Calculated properties

Crystal & Method & Singlet TS entropy relative to isolated reactants (T = 298 K, p = 1 bar) [J/(mol K)] & Vibrational zero-point component of Δ‡H on the singlet PES referenced to the separated reactants [kJ/mol] \\
\hline
the gas-phase insertion SiF4 + GeH2 → GeH2FSiF3 & ωB97X-D3(BJ) & -141.0 & 9.0 \\